Calculated properties

| formula | space group | theory | plasma energy ħω_p [eV] | rms Fermi velocity ⟨v_F²⟩^(1/2) [×10⁵ m/s] | electrical resistivity times electron MFP [×10⁻¹⁶ Ω m²] | ħω_p,min [eV] | largest principal value of ω_p [eV] | ρ_0λ along the best axis [×10⁻¹⁶ Ω m²] |
|---|---|---|---|---|---|---|---|---|
| Pd15Sn4Bi | No. 123 | r2SCAN meta-GGA | 2.28 | 4.27 | 42.4 | 1.88 | 2.46 | 36.2 |
| YHf2Ga4 | No. 139 | r2SCAN meta-GGA | 4.14 | 4.81 | 14.4 | 3.62 | 5.03 | 10.3 |
| Ca2MgNi4Ge3 | No. 115 | r2SCAN meta-GGA | 4.37 | 4.46 | 12.0 | 3.67 | 4.68 | 9.97 |
| Ag4Zn5Al2 | No. 10 | r2SCAN meta-GGA | 6.38 | 10.3 | 13.5 | 5.81 | 6.81 | 12.5 |